| crystal | case | functional | remark | ETS − EIS, with the adsorbed reactant as initial state [eV] |
|---|---|---|---|---|
| elementary step CH₃C(C)O* + * → CH₂C(C)O* + H* on Ru(101̄5) | - | RPBE//rev-vdW-DF2 | - | 0.38 |
| reaction Ru(chd)(CO)* → Ru(chd)* + CO* on Ru/Si-terminated CsCl-type RuSi(110) | chd: 1,3-cyclohexadiene | r2SCAN+rVV10//rev-vdW-DF2 | the same calculation in rev-vdW-DF2 missed its lab check | 0.72 |
| elementary step SiF₂I* → SiFI* + F* on Si-terminated MoSi₂(101̄1) (hexagonal phase) | - | RPBE//rev-vdW-DF2 | - | 0.28 |
| the reaction cyclo[C(CH2CH3)(SiI2)CHCHCHCH]* → cyclo[C(CH2CH3)(SiI)CHCHCHCH]* + I* on Si-terminated CoSi2(111) | - | RPBE//rev-vdW-DF2 | the saddle has no imaginary mode on a rigid slab | 0.02 |
| reaction Ti(CH3)2Cp2* → Ti(cyclo[CCHCHCHCH])(CH3)2(Cp)* + H* on Al-terminated Al3Ti(110) precovered with 2.7 CH3CH(CH2)CH3 per nm² | lateral cell area: 1.87 nm² | rev-vdW-DF2 | this method missed its lab check on clean surfaces' barriers; the program warned about an electronic state; an adsorbed state may be short-lived; it may split as it lands; the barrier may be too high, as the path starts above the reactants' lowest state | 1.68 |
| the reaction SiHBr* → SiH* + Br* on Si-terminated TiSi(210) (axes b < c < a) | - | r2SCAN+rVV10//rev-vdW-DF2 | the same calculation in rev-vdW-DF2 missed its lab check | 0.23 |
| reaction Ti(CH3CH(CH3)O)4* → Ti(CH3CH(CH3)O)3* + CH3CH(CH3)O* on Si-terminated C54-TiSi2(111) precovered with 17.6 Ti per nm² | lateral cell area: 1.82 nm² | rev-vdW-DF2 | this method missed its lab check on clean surfaces' barriers; an adsorbed state may be short-lived; only an estimate, as no saddle converged | 0.26 |
| the reaction Al(C2H5)3Cl* → Al(C2H5)2Cl* + C2H5* on Al-terminated γ-TiAl(110) | - | RPBE//rev-vdW-DF2 | only an estimate, as no saddle converged | 0.38 |